- tetragonal ordered HgGe0.5Si0.5Sb2 in No. 82: DFT (r2SCAN) volume 31 Å³ per atom